First-principles data

Hg2SeTe (R3m)
functional: PBEsol+D3(BJ)
remark: doubtful: it includes the strain energy of another functional's geometry
energy difference ΔE with respect to the P-4m2 phase: 3.61 meV/atom

Zn2SeTe (P3m1)
functional: DFT (PBE)
remark: doubtful: it includes the strain energy of another functional's geometry
energy difference ΔE with respect to the P-4m2 phase: 9.77 meV/atom

yttrium orthoniobate (YNbO4) (P-1)
functional: DFT (PBE)
remark: doubtful: it includes the strain energy of another functional's geometry
energy difference ΔE with respect to the P-4m2 phase: -206.9 meV/atom

hafnium titanate (HfTiO4) (P21/c)
functional: DFT (PBEsol)
energy difference ΔE with respect to the P-4m2 phase: -69.95 meV/atom

Cd2SeTe (P3m1)
functional: rSCAN
energy difference ΔE with respect to the P-4m2 phase: 6.13 meV/atom

HfSnO4 (Cmmm)
functional: MACE-MPA-0 (machine-learned potential)
energy difference ΔE with respect to the P-4m2 phase: -93.86 meV/atom